First-principles data

PBEsol predicts that CuAu2AgIn in P3m1 (remark: without LO-TO splitting) has a top optical phonon of 191 cm⁻¹. PBEsol predicts that Ga3In2As4Sb in R3m (remark: without LO-TO splitting) has a top optical phonon of 251 cm⁻¹.